{"formula": "C interstitial near the amorphous HfO₂/amorphous InGaZn₄O₇ interface", "case": "6.0 Å into the amorphous InGaZn4O7 from interface 2, bonded to 3 O at charge +4", "xc": "HISS", "remark": "one site in one model; shallow levels aren't counted; includes a wider rearrangement of the stack", "thermodynamically stable charge state for all Fermi levels in the gap of amorphous InGaZn₄O₇ [e]": 4}